Computed values

formula	case	method	remark	result
B2H6 on the TiN(111) surface with a full monolayer of O substituting for the next N layer	molecular adsorption, coverage 1.08 nm⁻²	r2SCAN+rVV10	an idealized termination	closest nonbonded contact between adsorbate H and surface Ti 3.34 angstrom; largest B-H bond length change upon adsorption 0.003 angstrom
Si2H6 adsorbed on hydroxylated anatase TiO2(001), with 4.7 terminal OH per nm²	coverage 0.78 per nm², intact	r2SCAN+rVV10	the real surface's reconstruction is left out; at best metastable, as a reacted form is lower in r2SCAN+rVV10	closest nonbonded contact between adsorbate H and surface Ti 3.08 angstrom; maximum change in Si–Si bond length upon adsorption 0.015 angstrom; largest Si-H bond length change upon adsorption 0.006 angstrom